Computed values

## CsCu2In9 (P6/mmm), face: (0 0 1)
a learned potential, on slabs that it relaxed and DFT didn't results
weighted surface energy ⟨γ⟩ from the Wulff construction (slabs optimised with an ML potential, not with DFT): 0.54 J m⁻²
area fraction of the dominant facet family in the Wulff shape (MLIP-relaxed slabs, no DFT relaxation): 43 %
Wulff shape flatness (MLIP-relaxed slabs, no DFT relaxation): 1
equilibrium crystal shape (ECS) elongation from MLFF-relaxed slabs without DFT relaxation: 1.15
Wulff shape sphericity (MLIP-relaxed slabs, no DFT relaxation): 0.95
Wulff area fraction of {001} from slabs relaxed with a machine-learned potential and not with DFT: 7.7 %

## Sc4TiN4 (R-3m)
a learned potential, on slabs that it relaxed and DFT didn't results
weighted surface energy ⟨γ⟩ from the Wulff construction (slabs optimised with an ML potential, not with DFT): 1.59 J m⁻²
area fraction of the dominant facet family in the Wulff shape (MLIP-relaxed slabs, no DFT relaxation): 74 %
Wulff shape flatness (MLIP-relaxed slabs, no DFT relaxation): 1.1
equilibrium crystal shape (ECS) elongation from MLFF-relaxed slabs without DFT relaxation: 1
Wulff shape sphericity (MLIP-relaxed slabs, no DFT relaxation): 0.85

## Y2IrO6 (P21/c)
a learned potential, on slabs that it relaxed and DFT didn't results
weighted surface energy ⟨γ⟩ from the Wulff construction (slabs optimised with an ML potential, not with DFT): 0.947 J m⁻²
area fraction of the dominant facet family in the Wulff shape (MLIP-relaxed slabs, no DFT relaxation): 33 %
Wulff shape flatness (MLIP-relaxed slabs, no DFT relaxation): 1.18
equilibrium crystal shape (ECS) elongation from MLFF-relaxed slabs without DFT relaxation: 1.04
Wulff shape sphericity (MLIP-relaxed slabs, no DFT relaxation): 0.90

## arcanite (K2SO4)
a learned potential, on slabs that it relaxed and DFT didn't results
weighted surface energy ⟨γ⟩ from the Wulff construction (slabs optimised with an ML potential, not with DFT): 0.41 J m⁻²
area fraction of the dominant facet family in the Wulff shape (MLIP-relaxed slabs, no DFT relaxation): 24 %
Wulff shape flatness (MLIP-relaxed slabs, no DFT relaxation): 1.1
equilibrium crystal shape (ECS) elongation from MLFF-relaxed slabs without DFT relaxation: 1.01
Wulff shape sphericity (MLIP-relaxed slabs, no DFT relaxation): 0.958

## V4Zn5 (I4/mmm), face: (0 0 1)
a learned potential, on slabs that it relaxed and DFT didn't results
weighted surface energy ⟨γ⟩ from the Wulff construction (slabs optimised with an ML potential, not with DFT): 2.02 J m⁻²
area fraction of the dominant facet family in the Wulff shape (MLIP-relaxed slabs, no DFT relaxation): 30 %
Wulff shape flatness (MLIP-relaxed slabs, no DFT relaxation): 1
equilibrium crystal shape (ECS) elongation from MLFF-relaxed slabs without DFT relaxation: 1.14
Wulff shape sphericity (MLIP-relaxed slabs, no DFT relaxation): 0.95
Wulff area fraction of {001} from slabs relaxed with a machine-learned potential and not with DFT: 5.2 %

## hafnon (HfSiO4), face: (2 1 3)
a learned potential, on slabs that it relaxed and DFT didn't results
weighted surface energy ⟨γ⟩ from the Wulff construction (slabs optimised with an ML potential, not with DFT): 1.59 J m⁻²
area fraction of the dominant facet family in the Wulff shape (MLIP-relaxed slabs, no DFT relaxation): 49 %
Wulff shape flatness (MLIP-relaxed slabs, no DFT relaxation): 1
equilibrium crystal shape (ECS) elongation from MLFF-relaxed slabs without DFT relaxation: 1.57
Wulff shape sphericity (MLIP-relaxed slabs, no DFT relaxation): 0.88
Wulff area fraction of {213} from slabs relaxed with a machine-learned potential and not with DFT: 0.00 %

## ZrSnTe4 (Cmc21)
a learned potential, on slabs that it relaxed and DFT didn't results
weighted surface energy ⟨γ⟩ from the Wulff construction (slabs optimised with an ML potential, not with DFT): 0.34 J m⁻²
area fraction of the dominant facet family in the Wulff shape (MLIP-relaxed slabs, no DFT relaxation): 39 %
Wulff shape flatness (MLIP-relaxed slabs, no DFT relaxation): 2.14
equilibrium crystal shape (ECS) elongation from MLFF-relaxed slabs without DFT relaxation: 1.71
Wulff shape sphericity (MLIP-relaxed slabs, no DFT relaxation): 0.78

## Ca3PbTi4O12 (Pm), face: (1 0 -1)
a learned potential, on slabs that it relaxed and DFT didn't results
weighted surface energy ⟨γ⟩ from the Wulff construction (slabs optimised with an ML potential, not with DFT): 1.32 J m⁻²
area fraction of the dominant facet family in the Wulff shape (MLIP-relaxed slabs, no DFT relaxation): 17 %
Wulff shape flatness (MLIP-relaxed slabs, no DFT relaxation): 1.04
equilibrium crystal shape (ECS) elongation from MLFF-relaxed slabs without DFT relaxation: 1.12
Wulff shape sphericity (MLIP-relaxed slabs, no DFT relaxation): 0.93
area fraction of {10−1} facets in the Wulff shape (MLIP-relaxed slabs, no DFT relaxation): 0.00 %

## Hf2Co3Ni4 (C2/m)
a learned potential, on slabs that it relaxed and DFT didn't results
weighted surface energy ⟨γ⟩ from the Wulff construction (slabs optimised with an ML potential, not with DFT): 2.69 J m⁻²
area fraction of the dominant facet family in the Wulff shape (MLIP-relaxed slabs, no DFT relaxation): 11 %
Wulff shape flatness (MLIP-relaxed slabs, no DFT relaxation): 1.006
equilibrium crystal shape (ECS) elongation from MLFF-relaxed slabs without DFT relaxation: 1.01
Wulff shape sphericity (MLIP-relaxed slabs, no DFT relaxation): 0.98

## LaTiSb3 (Pbcm), face: (1 0 0)
a learned potential, on slabs that it relaxed and DFT didn't results
weighted surface energy ⟨γ⟩ from the Wulff construction (slabs optimised with an ML potential, not with DFT): 1.07 J m⁻²
area fraction of the dominant facet family in the Wulff shape (MLIP-relaxed slabs, no DFT relaxation): 18 %
Wulff shape flatness (MLIP-relaxed slabs, no DFT relaxation): 1.17
equilibrium crystal shape (ECS) elongation from MLFF-relaxed slabs without DFT relaxation: 1.03
Wulff shape sphericity (MLIP-relaxed slabs, no DFT relaxation): 0.97
Wulff area fraction of {100} from slabs relaxed with a machine-learned potential and not with DFT: 7 %

## BaIn2P2 (P21/m)
a learned potential, on slabs that it relaxed and DFT didn't results
weighted surface energy ⟨γ⟩ from the Wulff construction (slabs optimised with an ML potential, not with DFT): 0.60 J m⁻²
area fraction of the dominant facet family in the Wulff shape (MLIP-relaxed slabs, no DFT relaxation): 59 %
Wulff shape flatness (MLIP-relaxed slabs, no DFT relaxation): 1.05
equilibrium crystal shape (ECS) elongation from MLFF-relaxed slabs without DFT relaxation: 1.09
Wulff shape sphericity (MLIP-relaxed slabs, no DFT relaxation): 0.834

## Sc3HfO6 (P21/m)
a learned potential, on slabs that it relaxed and DFT didn't results
weighted surface energy ⟨γ⟩ from the Wulff construction (slabs optimised with an ML potential, not with DFT): 1.52 J m⁻²
area fraction of the dominant facet family in the Wulff shape (MLIP-relaxed slabs, no DFT relaxation): 34 %
Wulff shape flatness (MLIP-relaxed slabs, no DFT relaxation): 1.079
equilibrium crystal shape (ECS) elongation from MLFF-relaxed slabs without DFT relaxation: 1.12
Wulff shape sphericity (MLIP-relaxed slabs, no DFT relaxation): 0.92

## FeCo6Ga3 (P21/m)
a learned potential, on slabs that it relaxed and DFT didn't results
weighted surface energy ⟨γ⟩ from the Wulff construction (slabs optimised with an ML potential, not with DFT): 2.21 J m⁻²
area fraction of the dominant facet family in the Wulff shape (MLIP-relaxed slabs, no DFT relaxation): 19 %
Wulff shape flatness (MLIP-relaxed slabs, no DFT relaxation): 1.022
equilibrium crystal shape (ECS) elongation from MLFF-relaxed slabs without DFT relaxation: 1
Wulff shape sphericity (MLIP-relaxed slabs, no DFT relaxation): 0.95

## Sc3ZrO6 (P21/m)
a learned potential, on slabs that it relaxed and DFT didn't results
weighted surface energy ⟨γ⟩ from the Wulff construction (slabs optimised with an ML potential, not with DFT): 1.62 J m⁻²
area fraction of the dominant facet family in the Wulff shape (MLIP-relaxed slabs, no DFT relaxation): 27 %
Wulff shape flatness (MLIP-relaxed slabs, no DFT relaxation): 1.06
equilibrium crystal shape (ECS) elongation from MLFF-relaxed slabs without DFT relaxation: 1.12
Wulff shape sphericity (MLIP-relaxed slabs, no DFT relaxation): 0.92

## Zr2NbGe2 (P4/mbm)
a learned potential, on slabs that it relaxed and DFT didn't results
weighted surface energy ⟨γ⟩ from the Wulff construction (slabs optimised with an ML potential, not with DFT): 2.26 J m⁻²
area fraction of the dominant facet family in the Wulff shape (MLIP-relaxed slabs, no DFT relaxation): 43.7 %
Wulff shape flatness (MLIP-relaxed slabs, no DFT relaxation): 1
equilibrium crystal shape (ECS) elongation from MLFF-relaxed slabs without DFT relaxation: 1
Wulff shape sphericity (MLIP-relaxed slabs, no DFT relaxation): 0.97

## TiBi4 (P4/mcc), face: (0 0 1)
a learned potential, on slabs that it relaxed and DFT didn't results
weighted surface energy ⟨γ⟩ from the Wulff construction (slabs optimised with an ML potential, not with DFT): 0.42 J m⁻²
area fraction of the dominant facet family in the Wulff shape (MLIP-relaxed slabs, no DFT relaxation): 41 %
Wulff shape flatness (MLIP-relaxed slabs, no DFT relaxation): 1
equilibrium crystal shape (ECS) elongation from MLFF-relaxed slabs without DFT relaxation: 2.02
Wulff shape sphericity (MLIP-relaxed slabs, no DFT relaxation): 0.87
Wulff area fraction of {001} from slabs relaxed with a machine-learned potential and not with DFT: 5 %

## Ba7Ti2Nb4O21 (R-3m)
a learned potential, on slabs that it relaxed and DFT didn't results
weighted surface energy ⟨γ⟩ from the Wulff construction (slabs optimised with an ML potential, not with DFT): 1.05 J m⁻²
area fraction of the dominant facet family in the Wulff shape (MLIP-relaxed slabs, no DFT relaxation): 29 %
Wulff shape flatness (MLIP-relaxed slabs, no DFT relaxation): 1.36
equilibrium crystal shape (ECS) elongation from MLFF-relaxed slabs without DFT relaxation: 1
Wulff shape sphericity (MLIP-relaxed slabs, no DFT relaxation): 0.93

## Hf2Co21B6 (Fm-3m)
a learned potential, on slabs that it relaxed and DFT didn't results
weighted surface energy ⟨γ⟩ from the Wulff construction (slabs optimised with an ML potential, not with DFT): 2.99 J m⁻²
area fraction of the dominant facet family in the Wulff shape (MLIP-relaxed slabs, no DFT relaxation): 27 %
Wulff shape flatness (MLIP-relaxed slabs, no DFT relaxation): 1
equilibrium crystal shape (ECS) elongation from MLFF-relaxed slabs without DFT relaxation: 1
Wulff shape sphericity (MLIP-relaxed slabs, no DFT relaxation): 0.98

## Hf2CBi (P63/mmc)
a learned potential, on slabs that it relaxed and DFT didn't results
weighted surface energy ⟨γ⟩ from the Wulff construction (slabs optimised with an ML potential, not with DFT): 1.50 J m⁻²
area fraction of the dominant facet family in the Wulff shape (MLIP-relaxed slabs, no DFT relaxation): 39 %
Wulff shape flatness (MLIP-relaxed slabs, no DFT relaxation): 1.362
equilibrium crystal shape (ECS) elongation from MLFF-relaxed slabs without DFT relaxation: 1
Wulff shape sphericity (MLIP-relaxed slabs, no DFT relaxation): 0.93

## Hf2TiO6 (P42/mnm)
a learned potential, on slabs that it relaxed and DFT didn't results
weighted surface energy ⟨γ⟩ from the Wulff construction (slabs optimised with an ML potential, not with DFT): 1.32 J m⁻²
area fraction of the dominant facet family in the Wulff shape (MLIP-relaxed slabs, no DFT relaxation): 55 %
Wulff shape flatness (MLIP-relaxed slabs, no DFT relaxation): 1
equilibrium crystal shape (ECS) elongation from MLFF-relaxed slabs without DFT relaxation: 1.42
Wulff shape sphericity (MLIP-relaxed slabs, no DFT relaxation): 0.89

## TlNi2Se2 (I4/mmm)
a learned potential, on slabs that it relaxed and DFT didn't results
weighted surface energy ⟨γ⟩ from the Wulff construction (slabs optimised with an ML potential, not with DFT): 0.48 J m⁻²
area fraction of the dominant facet family in the Wulff shape (MLIP-relaxed slabs, no DFT relaxation): 54 %
Wulff shape flatness (MLIP-relaxed slabs, no DFT relaxation): 1.52
equilibrium crystal shape (ECS) elongation from MLFF-relaxed slabs without DFT relaxation: 1
Wulff shape sphericity (MLIP-relaxed slabs, no DFT relaxation): 0.90

## HoPtIn (P-62m), face: (0 0 1)
a learned potential, on slabs that it relaxed and DFT didn't results
weighted surface energy ⟨γ⟩ from the Wulff construction (slabs optimised with an ML potential, not with DFT): 1.50 J m⁻²
area fraction of the dominant facet family in the Wulff shape (MLIP-relaxed slabs, no DFT relaxation): 50 %
Wulff shape flatness (MLIP-relaxed slabs, no DFT relaxation): 1.098
equilibrium crystal shape (ECS) elongation from MLFF-relaxed slabs without DFT relaxation: 1
Wulff shape sphericity (MLIP-relaxed slabs, no DFT relaxation): 0.96
Wulff area fraction of {001} from slabs relaxed with a machine-learned potential and not with DFT: 1 %

## CaMn8O16 (Pc)
a learned potential, on slabs that it relaxed and DFT didn't results
weighted surface energy ⟨γ⟩ from the Wulff construction (slabs optimised with an ML potential, not with DFT): 1.04 J m⁻²
area fraction of the dominant facet family in the Wulff shape (MLIP-relaxed slabs, no DFT relaxation): 25 %
Wulff shape flatness (MLIP-relaxed slabs, no DFT relaxation): 1.06
equilibrium crystal shape (ECS) elongation from MLFF-relaxed slabs without DFT relaxation: 1.59
Wulff shape sphericity (MLIP-relaxed slabs, no DFT relaxation): 0.89

## Sc4V2O9 (P-3c1)
a learned potential, on slabs that it relaxed and DFT didn't results
weighted surface energy ⟨γ⟩ from the Wulff construction (slabs optimised with an ML potential, not with DFT): 1.62 J m⁻²
area fraction of the dominant facet family in the Wulff shape (MLIP-relaxed slabs, no DFT relaxation): 54 %
Wulff shape flatness (MLIP-relaxed slabs, no DFT relaxation): 1
equilibrium crystal shape (ECS) elongation from MLFF-relaxed slabs without DFT relaxation: 1
Wulff shape sphericity (MLIP-relaxed slabs, no DFT relaxation): 0.93

## HfMoN2 (Pnma)
a learned potential, on slabs that it relaxed and DFT didn't results
weighted surface energy ⟨γ⟩ from the Wulff construction (slabs optimised with an ML potential, not with DFT): 2.566 J m⁻²
area fraction of the dominant facet family in the Wulff shape (MLIP-relaxed slabs, no DFT relaxation): 23 %
Wulff shape flatness (MLIP-relaxed slabs, no DFT relaxation): 1.01
equilibrium crystal shape (ECS) elongation from MLFF-relaxed slabs without DFT relaxation: 1.02
Wulff shape sphericity (MLIP-relaxed slabs, no DFT relaxation): 0.96

## CeSmSi (I4/mmm), face: (0 0 1)
a learned potential, on slabs that it relaxed and DFT didn't results
weighted surface energy ⟨γ⟩ from the Wulff construction (slabs optimised with an ML potential, not with DFT): 1.13 J m⁻²
area fraction of the dominant facet family in the Wulff shape (MLIP-relaxed slabs, no DFT relaxation): 21 %
Wulff shape flatness (MLIP-relaxed slabs, no DFT relaxation): 1
equilibrium crystal shape (ECS) elongation from MLFF-relaxed slabs without DFT relaxation: 1.01
Wulff shape sphericity (MLIP-relaxed slabs, no DFT relaxation): 0.96
Wulff area fraction of {001} from slabs relaxed with a machine-learned potential and not with DFT: 21.2 %

## AgInCr4S8 (F-43m)
a learned potential, on slabs that it relaxed and DFT didn't results
weighted surface energy ⟨γ⟩ from the Wulff construction (slabs optimised with an ML potential, not with DFT): 0.84 J m⁻²
area fraction of the dominant facet family in the Wulff shape (MLIP-relaxed slabs, no DFT relaxation): 50 %
Wulff shape flatness (MLIP-relaxed slabs, no DFT relaxation): 1
equilibrium crystal shape (ECS) elongation from MLFF-relaxed slabs without DFT relaxation: 1
Wulff shape sphericity (MLIP-relaxed slabs, no DFT relaxation): 0.93

## Cu8Ge3 (C2/m)
a learned potential, on slabs that it relaxed and DFT didn't results
weighted surface energy ⟨γ⟩ from the Wulff construction (slabs optimised with an ML potential, not with DFT): 1.30 J m⁻²
area fraction of the dominant facet family in the Wulff shape (MLIP-relaxed slabs, no DFT relaxation): 37 %
Wulff shape flatness (MLIP-relaxed slabs, no DFT relaxation): 1.06
equilibrium crystal shape (ECS) elongation from MLFF-relaxed slabs without DFT relaxation: 1.06
Wulff shape sphericity (MLIP-relaxed slabs, no DFT relaxation): 0.93

## YMoF6 (R-3)
a learned potential, on slabs that it relaxed and DFT didn't results
weighted surface energy ⟨γ⟩ from the Wulff construction (slabs optimised with an ML potential, not with DFT): 0.82 J m⁻²
area fraction of the dominant facet family in the Wulff shape (MLIP-relaxed slabs, no DFT relaxation): 42 %
Wulff shape flatness (MLIP-relaxed slabs, no DFT relaxation): 1.035
equilibrium crystal shape (ECS) elongation from MLFF-relaxed slabs without DFT relaxation: 1
Wulff shape sphericity (MLIP-relaxed slabs, no DFT relaxation): 0.93

## Ta3AlB8 (P6/mmm), face: (1 0 4)
a learned potential, on slabs that it relaxed and DFT didn't results
weighted surface energy ⟨γ⟩ from the Wulff construction (slabs optimised with an ML potential, not with DFT): 1.97 J m⁻²
area fraction of the dominant facet family in the Wulff shape (MLIP-relaxed slabs, no DFT relaxation): 62 %
Wulff shape flatness (MLIP-relaxed slabs, no DFT relaxation): 1.9
equilibrium crystal shape (ECS) elongation from MLFF-relaxed slabs without DFT relaxation: 1
Wulff shape sphericity (MLIP-relaxed slabs, no DFT relaxation): 0.87
Wulff area fraction of {104} from slabs relaxed with a machine-learned potential and not with DFT: 62 %

## Ta5Ga3 (I4/mcm), face: (0 0 1)
a learned potential, on slabs that it relaxed and DFT didn't results
weighted surface energy ⟨γ⟩ from the Wulff construction (slabs optimised with an ML potential, not with DFT): 2.69 J m⁻²
area fraction of the dominant facet family in the Wulff shape (MLIP-relaxed slabs, no DFT relaxation): 33 %
Wulff shape flatness (MLIP-relaxed slabs, no DFT relaxation): 1.07
equilibrium crystal shape (ECS) elongation from MLFF-relaxed slabs without DFT relaxation: 1
Wulff shape sphericity (MLIP-relaxed slabs, no DFT relaxation): 0.98
Wulff area fraction of {001} from slabs relaxed with a machine-learned potential and not with DFT: 2 %

## Pd5Se4 (P21/c)
a learned potential, on slabs that it relaxed and DFT didn't results
weighted surface energy ⟨γ⟩ from the Wulff construction (slabs optimised with an ML potential, not with DFT): 1.03 J m⁻²
area fraction of the dominant facet family in the Wulff shape (MLIP-relaxed slabs, no DFT relaxation): 17 %
Wulff shape flatness (MLIP-relaxed slabs, no DFT relaxation): 1.254
equilibrium crystal shape (ECS) elongation from MLFF-relaxed slabs without DFT relaxation: 1.12
Wulff shape sphericity (MLIP-relaxed slabs, no DFT relaxation): 0.95